Simulation summary

r2SCAN with HSE06 band edges run on BaZn(BO3)F in P-6, vacant zinc site finished: unpaired electrons (charge -1) = 1, unpaired electrons (charge -2) = 0.00
r2SCAN run on anatase titania, interstitial phosphorus diffusion, q = +5 finished: migration barrier (in all three dimensions) = 2.37 eV